Q: What does PBEsol give for a Dy-on-Lu substitution in fergusonite lutetium orthoniobate (25% Dy doping)?
A: The lattice constant a is 6.956 Å, the lattice constant b is 10.81 Å, the lattice constant c is 5.035 Å, the mean distance from the doped site to its 8 nearest neighbours is 2.338 Å and the change in volume per atom is 0.932 %.

Q: What does HSE06 give for a Si-on-N substitution (site 3 of 3) in α-phosphorus(V) nitride (space group C2/c) (1 of 30 replaced)?
A: The computed widest gap near the Fermi level is 2.328 eV, the computed gap between filled and empty levels is 2.018 eV, the net spin moment of the cell is 1 μB and the largest spin moment on one atom is 0.275 μB.
Experiment gives P3N5 (amorphous) an optical gap of 5.1 eV (film, approximate value).

Q: What does HSE06 give for a W-on-Cu substitution in delafossite CuO₂Y (space group R3̄m) (1 of 13 replaced)?
A: The computed gap between filled and empty levels is 1.406 eV, the net spin moment of the cell is 1 μB and the largest spin moment on one atom is 0.631 μB.

Q: What does rVV10 give for Sr substituting for In (site 1 of 2) in gamma-InSe (space group R3m) (1 in 14)?
A: The lattice constant a is 4.181 Å, the lattice constant c is 25.09 Å, the mean distance from the doped site to its 4 nearest neighbours is 3.010 Å and the change in volume per atom is 2.827 %.

Q: What does r2SCAN give for a Cl-on-O substitution (site 3 of 3) in O₇V₂Y₂ (space group C2/m) (1 of 21 replaced)?
A: The computed widest gap near the Fermi level is 2.299 eV and the computed gap between filled and empty levels is 0.430 eV.

Task: estimate the r2SCAN result for a neutral Ga-on-Fe antisite (site 3 of 3) in Fe3Co4Ga (space group P4/mmm) (32-atom cell, from the pure elements).
Answer: formation energy 0.3 eV

Q: What does r2SCAN give for a Li-on-Au substitution in AuBaCu (space group P6̄m2) (1 of 8 replaced)?
A: The substitution energy is 1.6 eV.

Q: What does r2SCAN give for a Zn-on-Si substitution (site 1 of 8) in 24R-carborundum (space group R3m) (4.17% Zn doping)?
A: The lattice constant a is 3.087 Å, the lattice constant c is 60.68 Å, the mean distance from the doped site to its 4 nearest neighbours is 2.049 Å and the change in volume per atom is 0.929 %.

Task: estimate the r2SCAN result for MoTa (100) (space group C2/m) (slab thickness = 7.9 Å) (remark: doubtful).
Answer: density of states within about 0.2 eV of the Fermi level 0.678 states/eV per atom

Task: estimate the r2SCAN+SOC result for O₃Sr (010) (space group Aea2) (slab thickness = 12.9 Å).
Answer: surface energy 0.6 J/m2

Task: estimate the LDA result for neutral interstitial La in La₄Pt (space group I4/m) (25-site supercell).
Answer: density of states within about 0.4 eV of the Fermi level 1.303 states/eV per atom

Q: What does r2SCAN give for BaPPd (112̄0) (space group P6₃/mmc) (slab thickness = 10.4 Å)?
A: The surface energy is 0.9 J/m2.

Task: estimate the HSEsol result for Ag₃La₄Sn (space group I4/mmm).
Answer: density of states within about 0.4 eV of the Fermi level 0.808 states/eV per atom

Q: What does PBEsol give for the neutral Ga vacancy (site 1 of 2) in Ga₂MgSe₂Te₂ (space group P1) (35-atom cell, μ_i = μ_i(pure element))?
A: The formation energy is 2.6 eV.

Q: What does SCAN+rVV10 give for a Nb-on-Si substitution in tantalum disilicide (space group P3₁12) (1 of 18 replaced)?
A: The density of states within about 0.4 eV of the Fermi level is 0.322 states/eV per atom.

Q: What does HSE06 give for Al₆FeY₂ (space group Fm3̄m) (remark: doubtful)?
A: The density of states within about 0.4 eV of the Fermi level is 0.270 states/eV per atom, the spin polarisation near the Fermi level is -18.66 % and the largest spin moment on one atom is 2.604 μB.

Task: estimate the HISS result for Ag₃Au₃In₂ (112̄0) (space group P3m1) (slab thickness = 7.4 Å).
Answer: work function 4.3 eV

Q: What does SevenNet-0 (machine-learned potential) give for the (100) surface of Pd3Ni7 (space group C2/m) (12.7 Å film)?
A: The surface energy is 1.7 J/m2.

Q: What does vdW-DF-cx give for a neutral La vacancy in LaZrGe (space group I4/mmm) (30-atom cell, from the pure elements) (remark: doubtful: it includes the strain energy of another functional's geometry)?
A: The formation energy is 3.1 eV.

Task: estimate the r2SCAN result for FePt₃ (101̄0) (space group P6₃/mmc) (slab thickness = 9.5 Å).
Answer: mean distance to the nearest neighbour 2.658 Å, distance between the film's outermost nuclei 7.616 Å and shortest distance between two atoms 2.610 Å

Task: estimate the r2SCAN result for AgAu₂CaZn₂ (space group P3̄m1).
Answer: lattice constant a 4.468 Å and lattice constant c 6.638 Å

Task: estimate the r2SCAN+D3(BJ) result for GeN₈Si₃Sn₂ (space group Cc).
Answer: mean electron effective mass 0.38 m_e

Q: What does r2SCAN give for a Zn-on-Ni substitution in Ni₄Si (space group I4/m) (25% Zn doping)?
A: The density of states within about 0.4 eV of the Fermi level is 0.476 states/eV per atom.

Task: estimate the r2SCAN+rVV10 result for AlIn₂P₃ (110) (space group Cmc2₁) (slab thickness = 11.9 Å).
Answer: ionization energy 5.7 eV